LAK on r²SCAN geometries predicts that F-43m InSb containing 2.3×10²⁰ cm⁻³ of Te_Sb defects (1.56% of Sb sites) (neutral dopant repeated periodically, cell clamped at the dopant-free r2SCAN+rVV10 lattice, SO coupling ignored) (remark: not checked against measurements) has a Fermi energy referenced to the CBM (RBA, dopant-free host, same electron density) of 0.763 eV and a Fermi-level density of states N(EF) for the same number of electrons in rigid host bands of 1.9e+21 per eV per cm³.
LAK on r²SCAN geometries predicts that InGaZnO4 (R3m) with Sn on 6.25% of the Zn sites (7.7×10²⁰ cm⁻³) (crystal with Ga and Zn in separate layers, periodic array of neutral dopants, at the undoped r2SCAN lattice, no spin-orbit coupling) (remark: not checked against measurements) has a height of the Fermi level above the conduction band bottom in the undoped crystal with the same free-electron density and a uniform neutralising background of 1.390 eV.